Calculated properties

The (310) surface of zircon-type LuPO$_4$ was studied in DFT (r2SCAN), where its surface energy per unit area equals 1.00 J/m^2.
The (11$\bar{2}$1) surface of Pb$_2$Se$_3$ (P$\bar{3}$m1) was studied in r²SCAN+rVV10, where its surface energy per unit area equals 0.29 J/m^2.
Within r²SCAN+rVV10, the (102) surface of AgZn$_2$InTe$_4$ (I$\bar{4}$2m) is found to have a surface energy per unit area of 0.42 J/m^2.
The (010) surface of Na$_2$ZnSiO$_4$ (Pc) was studied in r²SCAN+rVV10, where its surface energy per unit area equals 0.79 J/m^2.
Within DFT (r2SCAN), the (001) surface of Ca2ScRuO6 (P21/c) (remark: may be polar) is found to have a surface energy per unit area of 1.36 J/m^2.
Within r²SCAN+rVV10, the (001) surface of Sc$_3$AgO (I4/mcm) is found to have a surface energy per unit area of 1.69 J/m^2.
Within DFT (r2SCAN), the (100) surface of Ho$_7$S$_8$ (Fm$\bar{3}$m) is found to have a surface energy per unit area of 0.71 J/m^2.
Within DFT (r2SCAN), the (301) surface of Zn$_2$TlSb$_2$ (I4cm) is found to have a surface energy per unit area of 0.38 J/m^2.
The (010) surface of CsPbPS$_4$ (Pnma) was studied in r²SCAN+rVV10, where its surface energy per unit area equals 0.28 J/m^2.
Within r²SCAN+rVV10, the (101) surface of TlHClF (Ima2) is found to have a surface energy per unit area of 0.33 J/m^2.
The (10$\bar{1}$) surface of ordered Hg$_{0.5}$Cd$_{0.5}$Te$_{0.25}$Se$_{0.75}$ (C2) was studied in r²SCAN+rVV10, where its surface energy per unit area equals 0.36 J/m^2.
The (203) surface of Nb$_4$MoMn (P4/mmm) (no spin) was studied in DFT (r2SCAN), where its surface energy per unit area equals 2.79 J/m^2.
Within r²SCAN+rVV10, the (023) surface of Th$_3$Au (Cmcm) is found to have a surface energy per unit area of 1.42 J/m^2.
Within DFT (r2SCAN), the (211) surface of Ti4V3 (P21/m) is found to have a surface energy per unit area of 2.09 J/m^2.
The (01$\bar{1}$2) surface of CdSn$_2$As$_2$ (R$\bar{3}$m) was studied in r²SCAN+rVV10, where its surface energy per unit area equals 0.62 J/m^2.
The (110) surface of TiMoAl$_6$ (P4/mmm) was studied in DFT (r2SCAN), where its surface energy per unit area equals 1.81 J/m^2.
Within r²SCAN+U, the (131) surface of Na2Ni3O6 (C2/m) is found to have a surface energy per unit area of 0.70 J/m^2.
Within DFT (r2SCAN), the (010) surface of Sc$_4$Bi$_3$Se (Cmmm) is found to have a surface energy per unit area of 0.49 J/m^2.
Within r²SCAN+rVV10, the (141) surface of Ba$_2$CaAs$_2$ (Ibam) is found to have a surface energy per unit area of 0.69 J/m^2.
The (111) surface of LiNiPO$_4$ (Cmcm) was studied in r²SCAN+U, where its surface energy per unit area equals 0.91 J/m^2.
Within DFT (r2SCAN), the (110) surface of NaAu4In2 (I4/mcm) is found to have a surface energy per unit area of 0.63 J/m^2.
The (023) surface of MgTi$_2$O$_4$ (Cmcm) was studied in r²SCAN+rVV10, where its surface energy per unit area equals 1.47 J/m^2.
The (113) surface of ThCr$_2$Si$_2$C (P4/mmm) was studied in DFT (PBEsol), where its surface energy per unit area equals 2.17 J/m^2.
The (101) surface of ErIrGe2 (Immm) was studied in DFT (r2SCAN), where its surface energy per unit area equals 1.48 J/m^2.
The (131) surface of Hf$_3$PtN (Cmcm) was studied in DFT (r2SCAN), where its surface energy per unit area equals 2.16 J/m^2.
Within r²SCAN+rVV10, the (001) surface of Y$_5$Bi$_4$Se (I4/m) is found to have a surface energy per unit area of 0.64 J/m^2.
Within r²SCAN+rVV10, the (110) surface of RaMnS$_2$ (Cmcm) (no spin) is found to have a surface energy per unit area of 0.86 J/m^2.
The (0001) surface of PtS$_2$ (R$\bar{3}$m) was studied in r²SCAN+rVV10, where its surface energy per unit area equals 0.17 J/m^2.
The (10$\bar{1}$2) surface of Ni2In-type MnPtGa was studied in DFT (r2SCAN), where its surface energy per unit area equals 1.33 J/m^2.
Within DFT (r2SCAN), the (103) surface of La2InO2 (I4/mmm) is found to have a surface energy per unit area of 0.67 J/m^2.
Within DFT (r2SCAN), the (001) surface of La$_4$C$_5$Cl$_2$ (C2/m) is found to have a surface energy per unit area of 0.83 J/m^2.
Within DFT (r2SCAN), the (210) surface of Y$_2$ZnO$_4$ (Fd$\bar{3}$m) is found to have a surface energy per unit area of 1.02 J/m^2.